DFT results

Li2ThAs2 (space group P-3m1) by r²SCAN+rVV10 => shear modulus of elasticity 39 GPa, Young modulus 94 GPa
Cu2 In2 Pd5 (space group Cmcm) by r2SCAN => shear modulus of elasticity 51 GPa, Young modulus 138 GPa
TiRuBeSn (space group F-43m) by r2SCAN => shear modulus of elasticity 25 GPa, Young modulus 70 GPa
thallium indium diselenide (space group I4/mcm) by r²SCAN's bands fitted to HSE06's (with spin-orbit coupling) => Eg of the adopted band structure in HSE06 with spin-orbit interaction 0.72 eV
Mo1 N2 Zn1 (space group P63mc) by r²SCANh => E_f -0.42 eV per atom
Mg1 O4 Ti2 (space group R3m), wavelength: 555, thickness: 200 by r2SCAN => smallest principal plasma frequency ħω_p 0.19 eV, ratio of the second-largest to the largest principal plasma energy 1, optical transmission window width above the lowest-energy plasmon 2.99 eV, reflectance (555 nm) 18 %, localised surface plasmon Q factor (−ε1/ε2) for 555 nm light 0.00, lightness L* 46
B3 Bi1 C3 Pd1 Sc2 (space group P3), (10-13) surface plane by r2SCAN => surface formation energy 1.52 J/m^2
Bi3 Lu1 O6 (space group Pc), (010) surface plane by r2SCAN => surface formation energy 0.40 J/m^2
F2 K1 Nb1 O2 (space group Ama2), (010) surface plane by r2SCAN => surface formation energy 0.29 J/m^2
Ba1 Rh2 Sb2 (space group I4/mmm), (105) surface plane by r2SCAN => surface formation energy 0.64 J/m^2
Na2CaTa2Nb2O8 (space group Pbcm) by r2SCAN => E_f -2.67 eV per atom
B1 Ta1 W2 (space group Cmcm), (023) surface plane by r2SCAN => surface formation energy 3.55 J/m^2
Al3 Ga2 Ge18 Sr4 (space group P23) by r2SCAN => net magnetic moment μ 0.00 Bohr magnetons per atom
As4 Cs3 In6 Sb2 (space group Immm) by r²SCAN+rVV10 => incompressibility 24 GPa
I5 Nb3 Te3 Ti1 (space group Cm) by HSE06 => calculated energy gap 1.06 eV
Cl4 Ga2 O1 (space group P-1), (1-11) surface plane by r²SCAN+rVV10 => surface formation energy 0.22 J/m^2